Computed values

| compound | symmetry | functional | calculated band gap [eV] |
|---|---|---|---|
| Cd₃Si₂As₂Te₄ | #122 | r2SCAN+rVV10 | 1.35 |
| W₈Se₉S₁₆ | #147 | r2SCAN+rVV10 | 1.24 |
| Rb2AgTaSe4 | Fddd | HSE06 | 2.95 |
| Lu₄HfO₈ | #36 | r²SCAN | 4.42 |